Computed values

| Formula | Space group | System | lab value | Theory | E_onset (α = 10 μm⁻¹) [eV] | Reflectance at 589 nm [%] | Refractive index at 589 nm | Absorption index k at 589 nm | Refractive index at 193 nm | Absorption index k at 193 nm |
|---|---|---|---|---|---|---|---|---|---|---|
| MgZnGa2Al2O8 | No. 44 | -1.5% biaxial strain in the (001) plane, other dimensions held | - | r2SCAN | 5.611 | 8.314 | 1.810 | 0.000 | 2.032 | 0.241 |
| 2H-WSe2 | No. 194 | +2.25% shear strain between [1-100] and [11-20] | unstrained WSe2 (P63/mmc): refractive index = 4.5 (at 589 nm, only one index listed) | DD-RSH-CAM | 2.110 | 38.67 | 4.237 | 0.457 | 2.289 | 2.717 |
| cubic perovskite LaInO3 | - | - | - | PBEsol | 3.339 | 18.85 | 2.534 | 0.003 | 2.118 | 1.471 |
| Ti4Co3IrP4 | No. 215 | on the lattice of Ti4Co3IrAs4 | - | TASK | 2.237 | 47.56 | 5.438 | 0.193 | 2.020 | 2.019 |
| MoO3-II | No. 11 | +4.5% shear strain between [100] and [010] | unstrained MoO3 (Pnma): refractive index = 2.3 | rev-vdW-DF2 | 2.879 | 23.47 | 2.879 | 0.000 | 1.835 | 0.958 |
| Ba3As2S8 | No. 164 | -1.5% biaxial strain in the (0001) plane | - | DD-r²SCANH | 4.291 | 15.83 | 2.321 | 0.000 | 2.901 | 1.007 |
| CuScS2 | No. 115 | - | - | r2SCAN | 2.234 | 33.78 | 3.772 | 0.115 | 1.765 | 1.562 |
| Ba2OTe | No. 129 | -3% biaxial strain in the (001) plane, other dimensions held | - | PBEsol | 2.754 | 22.14 | 2.760 | 0.201 | 1.933 | 1.820 |